DFT results

Crystal, Symmetry, Case, Functional, Remark, Result
"methylated a-SiO2 representing SiOCH, with surface densities of 2.8 nm⁻² for Si-CH3 and 1.4 nm⁻² for OH", -, "reaction O-H* + Ru(PhEt)(Et-chd) → O-Ru(PhEt)(Et-chd·H)* (Ru(PhEt)(Et-chd) = (1-ethyl-1,4-cyclohexadiene)(ethylbenzene)ruthenium) at a full inhibitor layer of (dimethylamino)trimethylsilane (bound by SiMe3(NMe2) + H* → SiC3H9* + C2H7N; 0.7 per nm²), slab cell with a surface area of 1.45 nm²", r²SCAN+rVV10, a spectator ligand has slipped on or left its metal; one patch of a glass that a learned potential made; the slab may have a lower form, q_Bader of the reacting O atom at the transition state -1.48 e; q_Bader of the reacting H atom at the transition state 0.28 e; q_Bader of the reacting Ru atom at the transition state 0.75 e; q_Bader of the reacting C atom at the transition state -0.19 e
the gas-phase dissociative electron attachment e⁻ + Y(vinyl)Cl2 → YCl2⁻ + C2H3, -, -, ωB97M-V//ωB97X-D3(BJ), not checked against measurements, 0 K thermochemical threshold energy 2.00 eV
a-InGaZnO4 model prepared by cooling at 3 K/ps, -, "O atom (bonded to 1 In and 2 Ga at 1.85 to 2.19 Å) (the lower in coupling of 2 such), undefected host, quenched structure no. 5", HSE06 on r²SCAN geometries, such values missed their lab check; a learned potential made the glass, oxygen-17 quadrupolar coupling C_Q 5.61 MHz
monoclinic HfO2, P21/c, "Ti on Hf's site next to a vacancy of O, charge +1, spin 1/2, on the O site with 3 Hf at a mean 2.08 Å, about C1 symmetry, nucleus: Hf with 6 O at 2.00 to 2.21 Å, 3.56 Å from the atom with the most spin", DD-PBE0 on HSE06 geometries, -, local spin population from Voronoi analysis 0.018 electrons
beta-gallium(III) oxide, -, "O_i–O_i complex, charge +1, spin 1/2, about C1 symmetry, nucleus: O with 1 O at 1.43 Å and 1 Ga at 1.86 Å, part of the defect, 2.53 Å from the atom with the most spin", DD-PBE0 on HSE06 geometries, this charge is never the stable one, "¹⁷O isotropic hyperfine coupling constant -0.29 MHz; axial component of the ¹⁷O hyperfine tensor, (A∥ − A_iso)/2 -1.57 MHz; ¹⁷O quadrupolar coupling constant C_Q -19.8 MHz; local spin population from Voronoi analysis 0.005 electrons"
gaseous Y(MeCp), -, name: (methylcyclopentadienyl)yttrium, ωB97X-D3(BJ), a ground state's spin is unsure, Hirshfeld charge on Y 0.13 e; methylcyclopentadienyl ligand charge (Hirshfeld) -0.13 e
amorphous gallium zinc oxide with an atomic Ga:Zn ratio of 2:1, -, "Zn atom (bonded to 3 O; to 4 O without the defect; 1.53 Å from the defect) at an O vacancy holding one H (charge -1; as H on metal; the missing O was bonded to 2 Ga and 1 Zn; nearest metals Ga at 1.4 Å, Zn at 1.5 Å, Ga at 2.1 Å, Zn at 3.1 Å and Ga at 3.3 Å)", HSE06 on r²SCAN geometries, "such values missed their lab check; a learned potential made the glass; metals trap two of the electrons, and in HSE06 such forms are almost never as stable as charge +1", ⁶⁷Zn quadrupolar coupling constant C_Q 16.2 MHz
amorphous gallium zinc oxide with an atomic Ga:Zn ratio of 5:1, -, "Zn atom (bonded to 4 O; 3.23 Å from the defect) at interstitial H (charge -1; as H on metal; nearest metals Zn at 1.7 Å, Ga at 1.7 Å, Zn at 3.1 Å, Ga at 3.2 Å and Zn at 3.2 Å)", LAK on r²SCAN geometries, such values missed their lab check; a learned potential made the glass; usually not the lowest form at this charge; includes a lasting rearrangement of the glass, ⁶⁷Zn quadrupolar coupling constant C_Q -13.1 MHz
reaction IrCp(CO)2(g) + 1/2 chd(g) → Ir(s) + 1/2 C6H6(g) + CpH(g) + 2 CO(g), -, "chd: 1,3-cyclohexadiene", CCSD(T) with measured sublimation enthalpies, -, 298 K reaction enthalpy 0.85 eV
the gas-phase dissociative ionization e⁻ + Si(O)HMe → Si(O)H⁺ (rearranged) + CH3 + 2 e⁻, -, -, r²SCAN-D4//ωB97X-D3(BJ), not checked against measurements, 0 K thermochemical threshold energy 9.94 eV
H-terminated Si(100)-(2×1) (one H per dimer atom), -, "etch step (*Si)SiBr3 → *SiBr + SiBr2(g) (SiBr2 leaving; once the site has reacted with 2 HBr), 1.18 nm² slab model", HSE06-D3(BJ)//r²SCAN+rVV10, "its k-points omit Γ, so the gap may be too wide", "calculated band gap of the thin slab before the reaction step, including surface states 2.24 eV; energy of the highest occupied state of the initial slab, referenced to vacuum -5.80 eV; vacuum-referenced lowest unoccupied eigenvalue of the slab prior to the step -3.56 eV"
one Cl atom filling a monovacancy 2.3 Å beneath the Ru(10-11) surface, -, -, rev-vdW-DF2, this method missed its lab check on pure metals, "substitution energy of Cl for Ru (Cl referenced to gas-phase HCl minus ½ H2, Ru to solid Ru) 4.48 eV; impurity segregation energy, E(this site) − E(same site type 4.4 Å deep) 0.17 eV"
the aqueous cleavage of the Si-O bond of SiF3-OB(OH)2 (a cluster model of borosilicate glass) by OH⁻, -, "3 further explicit waters, etchant at 1 mol/L, associative path", ωB97M-V/C-PCM//B3LYP-D4, this method missed its lab check, G(reactant complex) − G(separated reactants) at 25 °C -22.4 kJ/mol; free energy of TS1 (Si–O formation with H transfer) relative to the isolated reactants at 25 °C -9.2 kJ/mol; Gibbs energy change from the separated reactants to the first intermediate (adduct) at 25 °C -91.6 kJ/mol; Gibbs free energy of TS2 (Si–O bond formation) relative to the separated reactants at 25 °C -58.5 kJ/mol; Gibbs free energy of the second intermediate (adduct) relative to the separated reactants at 25 °C -69.1 kJ/mol; Gibbs free energy at 25 °C of the 3rd activated complex (Si-O bond scission plus 3 hydrogen transfers) minus that of the isolated reactants -24.5 kJ/mol
"β-Si3N4(0001) slab functionalized with F (6.0 nm⁻²) and NH (6.0 nm⁻²), with HF subsequently adsorbed at 0.7 nm⁻²", -, "removal of one surface atom as NH3(g), A = 1.50 nm² per surface cell", RPBE//r²SCAN+rVV10, not checked against measurements; an upper bound, "lowest removal energy found among the sites, with any ligands supplied by the surface 5.64 eV"
the gas-phase dissociative ionization e⁻ + SeOBr → SeO + Br⁺ + 2 e⁻, -, -, PBE0-D3(BJ)//ωB97X-D3(BJ), not checked against measurements, 0 K thermochemical threshold energy 13.66 eV
gas-phase dissociation Sn(allyl)Me3 → Sn(allyl)Me2 + CH3, -, -, r²SCAN-D4//ωB97X-D3(BJ), not checked against measurements, bond cleavage energy at 0 K 2.62 eV